cubic diamond (carbon), substitutional Co atom, defect charge -2, spin moment 3 μ_B, concentration 1·10²⁰ cm⁻³, neglecting scattering by free electrons and holes
functional: PBEsol (partly with r²SCAN force constants) + T-matrix and Boltzmann transport
remark: the same calculation in r2SCAN missed its lab check on dopants that give free carriers; leaves out scattering by the defect's spin or reorientation; from a small supercell, whose images affect the defect strongly
avg. phonon-defect relaxation rate 1/τ_def (f = 4 THz): 1.5 ns⁻¹
avg. phonon-defect relaxation rate 1/τ_def (f = 6 THz): 23 ns⁻¹
avg. phonon-defect relaxation rate 1/τ_def (f = 8 THz): 690 ns⁻¹
avg. phonon-defect relaxation rate 1/τ_def (f = 12 THz): 69 ns⁻¹
avg. phonon-defect relaxation rate 1/τ_def (f = 16 THz): 140 ns⁻¹
avg. phonon-defect relaxation rate 1/τ_def (f = 24 THz): 110 ns⁻¹

β-gallium sesquioxide, substitutional Pd on the Ga site, octahedral Ga site, +1 charge state, free-carrier scattering neglected, defect concentration 1×10²⁰ cm⁻³
functional: PBEsol (partly with r²SCAN force constants) + T-matrix and Boltzmann transport
remark: the same calculation in r2SCAN missed its lab check on dopants that give free carriers; the defect's scattering is probably a little low; the longest shear waves are probably too slow
avg. phonon-defect relaxation rate 1/τ_def (f = 1 THz): 0.19 ns⁻¹